Calculated properties

Formula; Space group; System; Theory; Result
beta-Si3N4; P63/m; C on N's site next to C on Si's site; r²SCAN; "lowest energy found at a separation of 3.11 Å relative to the nearest-neighbor pair (charge state -1) 1.26 eV; lowest energy found at a separation of 3.3 Å relative to the nearest-neighbor pair (charge state -1) 1.16 eV; lowest energy found at a separation of 3.38 Å relative to the nearest-neighbor pair (charge state -1) 1.13 eV; lowest energy found at a separation of 3.58 Å relative to the nearest-neighbor pair (charge state -1) 1.09 eV"
wurtzite GaN; -; C-Sc pair (C_Ga–Sc_Ga); r²SCAN; lowest energy found at a separation of 4.5 Å relative to the nearest-neighbor pair (charge state +1) 0.45 eV
zinc-blende GaAs; -; As-Mg pair (As_Ga–Mg_Ga); r²SCAN; lowest energy found at a separation of 5.67 Å relative to the nearest-neighbor pair (charge state +1) 0.14 eV
4H-SiC; -; N-S pair (N_C–S_C); r²SCAN; "lowest energy found at a separation of 4.35 Å relative to the nearest-neighbor pair (charge state +3) -0.30 eV; lowest energy found at a separation of 4.36 Å relative to the nearest-neighbor pair (charge state +3) -0.29 eV"
monoclinic ZrO2; -; Hf-Hf pair (Hf_Zr–Hf_Zr); r²SCAN; lowest energy found at a separation of 4.56 Å relative to the nearest-neighbor pair (charge state 0) 0.00 eV
monoclinic ZnGaInO4; P2/m; Al-Si pair (Al_Ga–Si_Ga), an ordered alloy; r²SCAN; "lowest energy found at a separation of 4.51 Å relative to the nearest-neighbor pair (charge state +1) 0.10 eV; lowest energy found at a separation of 4.61 Å relative to the nearest-neighbor pair (charge state +1) 0.08 eV"
baddeleyite-type HfO2; -; Sn-vacancy pair (Sn_Hf–V_O); r²SCAN; "lowest energy found at a separation of 4.87 Å relative to the nearest-neighbor pair (charge state +2) 0.39 eV; lowest energy found at a separation of 4.98 Å relative to the nearest-neighbor pair (charge state +2) 0.39 eV"
zinc-blende SiGe; F-43m; B on Ge's site next to P on Si's site, an ordered alloy; r²SCAN; lowest energy found at a separation of 4.6 Å relative to the nearest-neighbor pair (charge state 0) -0.05 eV